Simulation summary

InGaZnO4 (amorphous), O atom (of those within 4 Å) whose 1s level changes most at an O vacancy (charge 0) / r2SCAN with half a core hole (remark: such values missed their lab check; a learned potential made the glass; some sites may ionize in a larger cell; some sites include a lasting rearrangement of the glass) / mean O K-edge XAS centroid shift for the 6 sites bonded to 2 In and 1 Ga, relative to the same atom in the defect-free structure: 0.04 eV / shift of the centroid of the O K-edge absorption (relative to the same atom without the defect, mean over the 8 sites where it's bonded to 2 In, 1 Ga and 1 Zn): -0.08 eV / mean O K-edge XAS centroid shift for the 3 sites bonded to 2 In and 2 Zn, relative to the same atom in the defect-free structure: -0.13 eV / mean O K-edge XAS centroid shift for the 3 sites bonded to 3 In and 1 Ga, relative to the same atom in the defect-free structure: -0.27 eV / mean O K-edge XAS centroid shift for the 4 sites bonded to 1 In and 2 Ga, relative to the same atom in the defect-free structure: -0.11 eV / shift of the centroid of the O K-edge absorption (relative to the same atom without the defect, mean over the 7 sites where it's bonded to 1 In, 1 Ga and 1 Zn): -0.11 eV
In2O3 (amorphous), O atom (of those within 4 Å) whose 1s level changes most at an O vacancy (charge +2) / LAK with a full core hole on r2SCAN geometries (remark: such values missed their lab check; a learned potential made the glass; some sites aren't minima in HSE06; some sites include a lasting rearrangement of the glass) / first-moment (centroid) shift ΔE of the O K-edge absorption versus the same atom in the defect-free host, mean for 16 sites: -0.11 eV / ΔE_centroid (O K-edge XAS, same atom with defect minus without, min over 16 sites): -0.54 eV / O K-edge XANES centroid shift vs. the same atom without the defect (max of 16 sites): 0.30 eV / variability (1 SD) of the shift in the intensity-weighted mean energy of the O K-edge absorption across 16 sites: 0.24 eV / shift of the centroid of the O K-edge absorption (relative to the same atom without the defect, mean over the 9 sites where it's bonded to 3 In): -0.07 eV / shift of the centroid of the O K-edge absorption (relative to the same atom without the defect, mean over the 7 sites where it's bonded to 4 In): -0.14 eV